Simulation summary

CuInSnTe4 in Imma was studied in PBEsol, where its heat of formation equals -0.13 eV atom⁻¹.
Within PBEsol, In2Se3Sn in P21/m (remark: doubtful: it includes the strain energy of another functional's geometry) is found to have a heat of formation of -0.42 eV atom⁻¹.
AsBi2PSc4 in Imma (C2/m configuration, 62% heteroatomic pairs) was studied in PBEsol, where its heat of formation equals -1.03 eV atom⁻¹.
Pb3ZrHf2O9 in Cm was studied in LDA (remark: doubtful: it includes the strain energy of another functional's geometry), where its heat of formation equals -2.82 eV atom⁻¹.